{"compound": "underdense amorphous InGaZnO4 of density 5.24 g/cm³", "system": "O atom (of a hydroxyl; neighbours Zn at 2.01 Å (which has 4 O), Zn at 2.10 Å (4 O), Zn at 2.19 Å (4 O); H at 0.988 Å; 0.99 Å from the defect) at interstitial H (charge -1; as a hydroxyl; nearest metals Zn at 2.4 Å, Zn at 2.5 Å, Zn at 2.6 Å, In at 3.1 Å and Ga at 3.3 Å)", "method": "LAK on r²SCAN geometries", "remark": "such values missed their lab check; a learned potential made the glass; metals trap two of the electrons, and in HSE06 such forms are almost never as stable as charge +1; includes a lasting rearrangement of the glass", "¹⁷O quadrupolar coupling constant C_Q [MHz]": -4.95, "quadrupolar asymmetry": 0.72}